Simulation summary

Task: estimate the r2SCAN+rVV10 result for a surface Ru atom (bonded to 6 Al and 4 Ru, and to 2 Cl of the adsorbate; 0.1 Å above the adsorbate-free surface's top heavy atom) beside reacted Si2Cl6 (split into Cl3Si2 (on Ru) and 3 × Cl (on Al and Ru)) on bare RuAl(110) (coverage 1.00 per nm²) (remark: other products may be lower).
Answer: distance from Ru to its nearest bonded Al neighbour 2.62 Å, longest Ru–Al bond length 2.66 Å, shortest Ru-Ru bond distance 2.91 Å, upper end of the Ru–Ru bond-length range 3.06 Å, shortest Ru–Cl_ads bond distance 2.45 Å and d_max(Ru–Cl_ads) 2.47 Å